First-principles data

Formula	Case	Theory	Remark	Result
diffusion of the pair of substitutional Ni and a vacancy on Ti sites along the (131) twin boundary in C54 TiSi2	with a the shortest axis and c the longest	RPBE	not checked against measurements	energy of the defect at the boundary minus that of the same defect in bulk TiSi2 -1.34 eV
NH2/NH-terminated β-Si3N4(0001) with 6.0 NH2 nm⁻² and 6.0 NH nm⁻²	C atom (in C5H4F3O2, which has no bond to the surface; bonded to O and 2 C; one of 2 alike) of reacted trifluoroacetylacetone (enol) (split into C5H4F3O2 (with no bond to the surface) and H (on N)), coverage 0.67 per nm²	r2SCAN on r2SCAN+rVV10 geometries	other products may be lower	initial-state Bader charge of C (no core hole) 0.84 e; C Bader charge (core-hole state, incl. hole charge) -0.29 e; ΔN_Bader of the adsorbate (core-hole state minus ground state, overestimates charge transfer) 0.09; max–min spread in initial-state C 1s chemical shifts among like atoms 0.09 eV
aqueous cleavage of the Si-O bond of Si(OH)3-OSO2OH (a cluster model of SiO2 in sulfuric acid) by water (helped by NH3)	3 further explicit waters, etchant at 1 mol/L, associative path	r2SCAN-D4/SMD//B3LYP-D4	this method missed its lab check; the change with temperature is unreliable	common logarithm of the transition-state theory (TST) rate per bond per second in 1 molar etchant at 80 °C 7.9
the reaction Si3H8* → SiH3SiH2SiH2* + H* on Si-terminated NiSi2(111) precovered with 5.2 CH2CHCH2 per nm²	1.15 nm² cell	RPBE//rev-vdW-DF2	the surface itself rearranges; the layer has a lower arrangement that the search missed; the search may have missed a lower arrangement of the layer; the barrier may be too low, as DFT didn't follow the whole path; the reactant is unbound in this method, so this means little	energy barrier for the surface reaction from the adsorbed initial state 3.14 eV
alpha-aluminum oxide	zinc on the aluminum site neighboring a hydrogen interstitial defect, charge +2, spin 1, about C1 symmetry, nucleus: Zn with 3 O at 1.86 to 1.89 Å, part of the defect, 3.12 Å from the atom with the most spin	r2SCAN on HSE06 geometries	-	quadrupole coupling constant of ⁶⁷Zn 45.9 MHz; Voronoi spin population of the atom 0.001 electrons
gas-phase dissociation CoCp(CO)(CNMe) → Co(CO)(CNMe) + Cp	CNMe: methyl isocyanide	B2GP-PLYP-D3(BJ)//ωB97X-D3(BJ)	not checked against measurements; spin-contaminated	bond dissociation energy at 0 K 3.56 eV
amorphous In-Ga-Zn oxide (In:Ga:Zn = 1:4:1)	In atom (with a share of the trapped electrons; neighbours O at 2.16, 2.16 and 2.17 Å; nearest metal Zn at 2.63 Å; 4.05 Å from the defect) at an O vacancy holding one H (charge -1; as H on metal; the missing O was bonded to 1 In, 1 Ga and 1 Zn; nearest metals Ga at 1.7 Å, In at 2.0 Å, Zn at 2.2 Å, Ga at 3.2 Å and Ga at 3.7 Å)	DFT-r2SCAN	not checked against measurements; a learned potential made the glass; metals trap two of the electrons, and in HSE06 such forms are almost never as stable as charge +1; without the cell's charged background, about 0.2 eV higher per unit of positive charge; with the core hole its sign may differ	initial-state indium 1s core-electron binding energy minus its mean value in the film without defects -0.21 eV; defect-induced initial-state shift in the In 1s binding energy of the same atom -0.88 eV
cubic boron nitride	carbon on the boron site neighboring magnesium on the boron site, charge -2, C1 symmetry, local vibrational mode: the only one	DFT-r2SCAN	may lie within the host's longitudinal optical band	harmonic vibrational frequency 1349 cm⁻¹